{"formula": "cubic Sc2O3", "sg": "Ia-3", "case": "Mg on Sc's site next to N on O's site", "xc": "hybrid DFT (HSE06)", "remark": "Mg_Sc–N_O(+4) can rearrange into a lower defect; the host may rearrange around Mg_Sc–N_O(+4); shallow levels aren't counted", "highest stable charge [e]": 4}
{"formula": "cubic diamond (C)", "case": "substitutional As adjacent to interstitial H (As_C–H_i)", "xc": "hybrid DFT (HSE06)", "remark": "As_C–H_i(+2) is lower with its parts further apart; shallow levels aren't counted", "highest stable charge [e]": 2}
{"formula": "alpha-quartz SiO2", "sg": "P3_221, No. 154", "case": "F atom occupying an O lattice site adjacent to a Zr atom occupying a Si lattice site (F_O–Zr_Si)", "xc": "hybrid DFT (HSE06)", "remark": "shallow levels aren't counted", "highest stable charge [e]": 1, "lowest stable charge [e]": -1}
{"formula": "α-Al2O3", "sg": "R-3c", "case": "Zn on Al's site next to Zr on Al's site", "xc": "hybrid DFT (HSE06)", "remark": "shallow levels aren't counted", "highest stable charge [e]": 2}
{"formula": "cubic Y2O3", "sg": "Ia-3, No. 206", "case": "Al atom occupying an Y lattice site adjacent to a Hf atom occupying an Y lattice site (Al_Y–Hf_Y)", "xc": "hybrid DFT (HSE06)", "remark": "shallow levels aren't counted", "highest stable charge [e]": 2, "lowest stable charge [e]": -1}
{"formula": "Si", "case": "divacancy (V_Si–V_Si)", "xc": "hybrid DFT (HSE06)", "remark": "shallow levels aren't counted", "highest stable charge [e]": 1, "lowest stable charge [e]": -2}
{"formula": "monoclinic HfO2", "case": "Ba atom occupying a Hf lattice site adjacent to interstitial Li (Ba_Hf–Li_i)", "xc": "hybrid DFT (HSE06)", "remark": "the host may rearrange around Ba_Hf–Li_i(+1); shallow levels aren't counted", "highest stable charge [e]": 1}
{"formula": "monoclinic ZrO2", "case": "N atom occupying an O lattice site (N_O)", "xc": "hybrid DFT (HSE06)", "remark": "shallow levels aren't counted", "highest stable charge [e]": 5, "lowest stable charge [e]": -1}
{"formula": "MgO", "sg": "Fm-3m", "case": "Al on Mg's site next to a vacancy of O", "xc": "hybrid DFT (HSE06)", "remark": "shallow levels aren't counted", "highest stable charge [e]": 3, "lowest stable charge [e]": 1}
{"formula": "zircon (ZrSiO4)", "case": "N atom occupying an O lattice site adjacent to a N atom occupying an O lattice site (N_O–N_O)", "xc": "hybrid DFT (HSE06)", "remark": "N_O–N_O(+4) may not be converged; the host may rearrange around N_O–N_O(+4); shallow levels aren't counted", "highest stable charge [e]": 4}
{"formula": "3C-SiC", "sg": "F-43m", "case": "N on C's site next to O on C's site", "xc": "hybrid DFT (HSE06)", "remark": "shallow levels aren't counted", "highest stable charge [e]": 3, "lowest stable charge [e]": 1}
{"formula": "2H-WSe2", "case": "Cl atom occupying a Se lattice site adjacent to a W vacancy (Cl_Se–V_W)", "xc": "hybrid DFT (HSE06)", "remark": "shallow levels aren't counted", "highest stable charge [e]": 0, "lowest stable charge [e]": -2}
{"formula": "GaN", "case": "Mn atom occupying a Ga lattice site adjacent to a Si atom occupying a Ga lattice site (Mn_Ga–Si_Ga)", "xc": "hybrid DFT (HSE06)", "remark": "shallow levels aren't counted", "highest stable charge [e]": 2, "lowest stable charge [e]": 0}
{"formula": "α-SnO", "case": "Ga atom occupying a Sn lattice site adjacent to a Na atom occupying a Sn lattice site (Ga_Sn–Na_Sn)", "xc": "hybrid DFT (HSE06)", "remark": "shallow levels aren't counted", "highest stable charge [e]": 0, "lowest stable charge [e]": -2}
{"formula": "rutile GeO2", "sg": "P4_2/mnm, No. 136", "case": "Al atom occupying a Ge lattice site adjacent to a N atom occupying an O lattice site (Al_Ge–N_O)", "xc": "hybrid DFT (HSE06)", "remark": "Al_Ge–N_O(+4) may not be converged; shallow levels aren't counted", "highest stable charge [e]": 4}
{"formula": "hafnon (HfSiO4)", "case": "N atom occupying an O lattice site adjacent to a N atom occupying an O lattice site (N_O–N_O)", "xc": "hybrid DFT (HSE06)", "remark": "the host may rearrange around N_O–N_O(+3); shallow levels aren't counted", "highest stable charge [e]": 3}
{"formula": "CaF2", "sg": "Fm-3m, No. 225", "case": "calcium divacancy (V_Ca–V_Ca)", "xc": "hybrid DFT (HSE06)", "remark": "the host may rearrange around v_Ca–v_Ca(0); shallow levels aren't counted", "highest stable charge [e]": 0}
{"formula": "AlN", "case": "Sn atom occupying an Al lattice site (Sn_Al)", "xc": "hybrid DFT (HSE06)", "remark": "shallow levels aren't counted", "highest stable charge [e]": 1, "lowest stable charge [e]": -1}
{"formula": "HfZrO4", "sg": "Pc", "case": "Al on Hf's site next to Sc on Hf's site, an ordered alloy", "xc": "hybrid DFT (HSE06)", "remark": "the host may rearrange around Al_Hf–Sc_Hf(+1); shallow levels aren't counted", "highest stable charge [e]": 1}
{"formula": "GaP", "case": "Mg atom occupying a Ga lattice site adjacent to a P vacancy (Mg_Ga–V_P)", "xc": "hybrid DFT (HSE06)", "remark": "shallow levels aren't counted", "highest stable charge [e]": 2, "lowest stable charge [e]": -3}
{"formula": "InGaZnO4", "sg": "P2/m, No. 10", "case": "Sn atom occupying an In lattice site adjacent to interstitial F (Sn_In–F_i), long-range-ordered alloy", "xc": "hybrid DFT (HSE06)", "remark": "Sn_In–F_i(+2) can rearrange into a lower defect; Sn_In–F_i can rearrange into a lower defect; shallow levels aren't counted", "highest stable charge [e]": 2}
{"formula": "wurtzite ZnO", "sg": "P63mc", "case": "Ag on Zn's site next to Cl on O's site", "xc": "hybrid DFT (HSE06)", "remark": "shallow levels aren't counted", "highest stable charge [e]": 1, "lowest stable charge [e]": 0}
{"formula": "β-Si3N4", "sg": "P6_3/m, No. 176", "case": "Ti atom occupying a Si lattice site adjacent to interstitial H (Ti_Si–H_i)", "xc": "hybrid DFT (HSE06)", "remark": "shallow levels aren't counted", "highest stable charge [e]": 1}
{"formula": "rutile TiO2", "sg": "P4_2/mnm, No. 136", "case": "Mg atom occupying a Ti lattice site adjacent to interstitial H (Mg_Ti–H_i)", "xc": "hybrid DFT (HSE06)", "remark": "sensitive to the host's soft mode; the host may rearrange around Mg_Ti–H_i(+2); shallow levels aren't counted", "highest stable charge [e]": 2}